Simulation summary

Q: What does PBEsol give for EuCa (P4/mmm, #123) (remark: not the ground state)?
A: The ⟨vF⟩ is 2.204 10⁵ m/s and the maximum local spin moment is 6.700 Bohr magnetons.

Task: estimate the LDA (VWN) result for CrTiN2 (P4/mmm).
Answer: density of electronic states g(E) within roughly 0.2 eV on either side of the Fermi level 0.491 states/eV per atom, ⟨vF⟩ 4.208 10⁵ m/s, electron spin polarization in an energy window around EF 16.95 % and maximum local spin moment 2.188 Bohr magnetons

Task: estimate the PBE result for Sr2Hg4CdTl (R-3m, #166).
Answer: elastic stiffness c33 43.40 GPa and elastic stiffness c44 5.51 GPa

Task: estimate the PBE result for ordered In0.5GaAl0.5O3 (R3, #146) ((0001)-plane biaxial strain: -0.5%).
Answer: effective mass of electrons 0.23 m_0

Q: What does PBEsol give for Ba3GeS4 (Pm-3m) (remark: without LO-TO splitting)?
A: The highest Γ-point phonon frequency is 213 1/cm.

Q: What does RPBE give for sulfur (P3121, #152)?
A: The calculated direct band gap is 2.595 eV.

Task: estimate the PBE result for Zn3S4 (Fd-3m, #227).
Answer: V/N 19.0 Å^3/atom

Q: What does SevenNet-l3i5 (machine-learned potential) give for CsSrFe4As4 (C2/m, #12)?
A: The bulk modulus B is 64 GPa.

Q: What does PET-OMat-S (machine-learned potential) give for WPbSi2O8 (Imm2) (at 5 GPa)?
A: The V/N is 10.5 Å^3/atom.

Task: estimate the PBEsol result for ordered In0.25Ga0.25Al0.5N (P-6m2, #187) (pressurized to 4 GPa).
Answer: effective mass of electrons 0.18 m_0

Q: What does PW91 give for titanium trialuminide (I4/mmm, #139) (lattice parameters set to VAl3 values)?
A: The density of electronic states g(E) within roughly 0.2 eV on either side of the Fermi level is 0.439 states/eV per atom and the ⟨vF⟩ is 4.505 10⁵ m/s.

Task: estimate the PBE result for InGa2Al3N6 (Cm, #8) ((010)-plane biaxial strain: +2.4%).
Answer: lattice parameter a 12.21 Å, unit cell dimension b 3.180 Å, cell parameter along the c axis 7.843 Å, mass density 4.734 g/cm^3, mean distance to the closest neighbouring atom 1.952 Å and shortest Ga–neighbor distance in the first coordination shell 1.963 Å